Within PBEsol+SOC, FeN₂ in Pnnm, orthorhombic (lattice fixed to that of RuN₂) is found to have a density of states within about 0.2 eV of the Fermi level of 1.187 states/eV per atom, a largest spin moment on one atom of 1.692 μB and a largest orbital moment on one atom, in size of 0.059 μB.